Calculated properties

PBE run on ZnHgMgTe3 in C222_1 finished: hole mass (harmonic mean over directions) = 0.231 m_e
revPBE run on Co2Ni2GeSi3 in Pm finished: density of states within about 0.2 eV of the Fermi level = 0.377 states/eV per atom
PBEsol run on Mg2BaP2 in P-3m1, under biaxial strain of +2.25% in the (0001) plane finished: static dielectric constant = 16.1
PBE run on BiSbTe3, two-dimensional crystal finished: computed band gap = 0.80 eV
PBE+D4 run on Li2K4AsP in Amm2, under biaxial strain of +3% in the (001) plane finished: computed band gap = 0.69 eV
MACE-MPA-0 (machine-learned potential) run on Co4NbTa in F-43m finished: volume = 12.8 Å³/atom
HSE06 run on Al3PAsSb in Imm2 finished: computed band gap = 1.72 eV
PBE run on Ni2FeMn in I-4m2, under biaxial strain of +1.2% in the (001) plane (remark: not the ground state) finished: magnetic moment = 1.77 μB/atom